| Crystal | Space group | Case | Method | Remark | Result |
|---|---|---|---|---|---|
| Bi7Ta3O18 | P1 | interstitial Ta | r2SCAN with HSE06 band edges | - | N_unpaired (q = +5) 0.00; N_unpaired (q = +3) 0.00; N_unpaired (q = +1) 0.00 |
| tetragonal AgHg₂F₆ | P4₂/mnm, No. 136 | - | r²SCAN | - | electric field gradient Vzz at Hg -24.8 ×10²¹ V/m²; quadrupole asymmetry parameter for mercury 0.77; absolute value of the nuclear quadrupole coupling constant of mercury 232 MHz; highest nuclear quadrupole resonance frequency of mercury 127 MHz |
| monoclinic La₂Co₂Ge₂N | C2/m, No. 12 | - | r2SCAN+SOC | - | magnetocrystalline anisotropy K 0.11 MJ/m³; MCA energy 0.044 meV per magnetic atom; μ₀H_a 1.3 T; hardness parameter κ 1.71; BH_max limit 10 kJ/m³ |
| orthorhombic Cr₂Pd₆Pt | Fmmm, No. 69 | - | r2SCAN+SOC | - | orbital moment μL of Cr for b-axis magnetisation 0.027 Bohr magnetons; chromium orbital moment m_orb for S ∥ a 0.044 Bohr magnetons |
| orthorhombic La₅V₃O₇S₆ | Pmmn, No. 59 | - | r²SCAN | - | average La Bader charge 2.09 e; average V Bader charge 1.83 e; average O Bader charge -1.27 e; average S Bader charge -1.17 e |
| trigonal CsFeMo₂O₈ | P3̄, No. 147 | at a temperature of 300 K | r2SCAN+U | - | median free path ℓ of the phonons that carry heat 3.4 nm; median τph (heat carriers) 1.9 ps |
| orthorhombic BaAu₂SnS₄ | C222₁, No. 20 | holes | r2SCAN+SOC | The undoped crystal's own electrons and holes change the coefficient by 10 μV/K or more up to 10¹⁸ per cm³ at 900 K, and the second set's often at heavier doping and lower temperature too. Those values hang on the gap, and on giving electrons and holes the same relaxation time. r2SCAN usually makes a gap too narrow. HSE06 gives these bands a gap of 1.40 eV | Seebeck coefficient S at T = 900 K and doping concentration 1e+21 cm⁻³ 49 μV K⁻¹ |
| monoclinic TaNbSe₄ | C2/m, No. 12 | - | r2SCAN+rVV10 | - | light transmittance τv of a 10 nm layer 59 % |